Simulation summary

r2SCAN run on Mg7Zn (space group P-6m2, hexagonal), neutral Zn vacancy defect, simulation box of 48 atoms finished: mean outward shift of the defect site's first shell of neighbours = 0.033 Å, largest shift of a host atom = 0.039 Å
r2SCAN run on B2 BeTi, neutral Be vacancy defect, simulation box of 64 atoms finished: mean outward shift of the defect site's first shell of neighbours = -0.084 Å, largest shift of a host atom = 0.084 Å
r2SCAN run on Al6PAs5 (space group P-4m2, tetragonal), neutral As vacancy defect (site 1 of 3), simulation box of 48 atoms finished: mean outward shift of the defect site's first shell of neighbours = -0.196 Å, largest shift of a host atom = 0.229 Å
r2SCAN run on Sc3AlO (space group Pm-3m), neutral Al-on-Sc antisite, 40-atom cell finished: mean outward shift of the defect site's first shell of neighbours = 0.011 Å, largest shift of a host atom = 0.084 Å
r2SCAN run on SrIn5 (space group F-43m, cubic), neutral Sr-on-In antisite (6-fold site), simulation box of 24 atoms finished: mean outward shift of the defect site's first shell of neighbours = 0.173 Å, largest shift of a host atom = 0.538 Å
r2SCAN run on La2Au3Zn4Ga (space group P-4m2, tetragonal), neutral Au vacancy defect (4-fold site), simulation box of 30 atoms finished: mean outward shift of the defect site's first shell of neighbours = -0.167 Å, largest shift of a host atom = 0.251 Å
r²SCAN+D3(BJ) run on MgSnO2 (space group Aem2, orthorhombic), neutral O vacancy defect (5-fold site), simulation box of 32 atoms finished: mean outward shift of the defect site's first shell of neighbours = 0.076 Å, largest shift of a host atom = 0.519 Å
r2SCAN run on MgIr4NiGa2 (space group P4/mmm, tetragonal), neutral Ir vacancy defect, simulation box of 32 atoms finished: mean outward shift of the defect site's first shell of neighbours = -0.041 Å, largest shift of a host atom = 0.141 Å